First-principles data

rev-vdW-DF2//r²SCAN+rVV10 predicts that the reaction [C11H19O2]* + Hf(NMe2)4 → NMe2* + [C11H19O2]Hf(NMe2)3* (Hf(NMe2)4 = tetrakis(dimethylamido)hafnium) at a full inhibitor layer of 2,2,6,6-tetramethyl-3,5-heptanedione (enol) (bound by Hthd + OH* → C11H19O2* + H2O; 1.4 per nm²), less one molecule per cell, on amorphous SiO<sub>2</sub> with 4.1×10¹⁴ OH/cm² (1.45 nm² cell) (remark: not checked against measurements; one patch of a glass that a learned potential made; the slab has a lower form) has a reaction energy with the products still adsorbed, referenced to the separated reactants of 1.11 eV.